Simulation summary

Compound  Case  Method  Remark  Result
a-InGaZnO (In:Ga:Zn = 2:1:2)  O atom (neighbours Ga at 1.81 Å (which has 4 O), Zn at 2.00 Å (4 O), In at 2.11 Å (5 O)), quenched sample no. 6, free of defects, convolved with a 1 eV broadening function, energies calibrated on the observed peak of ZnO  LAK with a full core hole on r²SCAN geometries  not checked against measurements; a learned potential made the glass  O K-edge σ_abs at peak 1 of 3 1.06 Mb; O K-edge absorption cross section at the 2nd of 3 peaks 1.13 Mb; peak absorption cross section σ_peak at the oxygen K edge (3rd peak out of 3) 0.36 Mb
amorphous InGaZnO4 generated with a cooling rate of 3 K/ps  O atom (neighbours Ga at 1.83 Å (which has 4 O), Zn at 1.97 Å (5 O), In at 2.15 Å (5 O)), quenched sample no. 6, free of defects, convolved with a 1 eV broadening function, energies calibrated on the observed peak of ZnO  r²SCAN with half a core hole  not checked against measurements; a learned potential made the glass  O K-edge σ_abs at peak 1 of 2 1.11 Mb; O K-edge absorption cross section at the 2nd of 2 peaks 1.12 Mb
a-InGaZnO (In:Ga:Zn = 1:3:2)  O atom (neighbours Ga at 1.89 Å (which has 5 O), Ga at 1.90 Å (4 O), Zn at 1.95 Å (4 O), Zn at 2.32 Å (5 O)), quenched sample no. 6, free of defects, convolved with a 1 eV broadening function, energies calibrated on the observed peak of ZnO  r²SCAN with half a core hole  not checked against measurements; a learned potential made the glass  absorption cross-section at the only O K-edge peak 1.40 Mb
a-InGaZnO (In:Ga:Zn = 1:2:1)  O atom (neighbours Ga at 1.88 Å (which has 4 O), In at 2.07 Å (4 O), Zn at 2.09 Å (4 O), Ga at 2.11 Å (5 O); 2.47 Å from the defect) at an O vacancy (charge +2; the missing O was bonded to 2 In, 1 Ga and 1 Zn; nearest metals Ga at 2.1 Å, In at 2.3 Å, Zn at 2.6 Å, In at 3.1 Å and Zn at 3.3 Å), 1 eV smearing, energy calibration from the experimental ZnO peak position  r²SCAN with half a core hole  not checked against measurements; a learned potential made the glass  O K-edge σ_abs at peak 1 of 4 1.20 Mb; O K-edge absorption cross section at the 2nd of 4 peaks 1.14 Mb; peak absorption cross section σ_peak at the oxygen K edge (3rd peak out of 4) 0.71 Mb; absolute height of the 4th of 4 oxygen K-edge XAS peaks 0.42 Mb
a-In-Ga-O (cation ratio In:Ga = 1:2)  O atom (neighbours Ga at 1.82 Å (which has 5 O), Ga at 1.97 Å (5 O), In at 2.09 Å (5 O)), quenched sample no. 5, free of defects, convolved with a 1 eV broadening function, energies calibrated on the observed peak of ZnO  r²SCAN with a full core hole  not checked against measurements; a learned potential made the glass  O K-edge σ_abs at peak 1 of 2 0.78 Mb; O K-edge absorption cross section at the 2nd of 2 peaks 0.95 Mb
a-InGaZnO (In:Ga:Zn = 2:3:1)  O atom (neighbours Ga at 1.82 Å (which has 4 O), Ga at 1.85 Å (5 O), In at 2.22 Å (6 O)), quenched sample no. 3, free of defects, convolved with a 1 eV broadening function, energies calibrated on the observed peak of ZnO  r²SCAN with half a core hole  not checked against measurements; a learned potential made the glass  absorption cross-section at the only O K-edge peak 1.16 Mb
amorphous In-Zn oxide (In:Zn = 2:1)  O atom (neighbours Zn at 1.95 Å (which has 4 O), Zn at 1.99 Å (4 O), In at 2.14 Å (5 O), In at 2.52 Å (6 O); 3.9 Å from the defect) at an O vacancy (charge +2; the missing O was bonded to 4 In; nearest metals In at 2.3 Å, In at 2.4 Å, In at 2.5 Å, In at 2.8 Å and Zn at 3.4 Å), 1 eV broadening, energy scale calibrated to ZnO's measured peak  r²SCAN with half a core hole  not checked against measurements; a learned potential made the glass  O K-edge σ_abs at peak 1 of 3 1.05 Mb; O K-edge absorption cross section at the 2nd of 3 peaks 0.97 Mb; peak absorption cross section σ_peak at the oxygen K edge (3rd peak out of 3) 0.51 Mb
a-In-Ga-O (cation ratio In:Ga = 1:1)  O atom (of a hydroxyl; neighbours Ga at 2.15 Å (which has 5 O), In at 2.16 Å (5 O), In at 2.35 Å (6 O); H at 0.979 Å; 0.98 Å from the defect) at interstitial H (charge +1; as a hydroxyl; nearest metals Ga at 2.5 Å, In at 2.6 Å, In at 2.9 Å, Ga at 3.1 Å and Ga at 3.2 Å), 1 eV smearing, energy calibration from the experimental ZnO peak position  r²SCAN with half a core hole  not checked against measurements; a learned potential made the glass  O K-edge σ_abs at peak 1 of 3 0.73 Mb; O K-edge absorption cross section at the 2nd of 3 peaks 0.99 Mb; peak absorption cross section σ_peak at the oxygen K edge (3rd peak out of 3) 1.39 Mb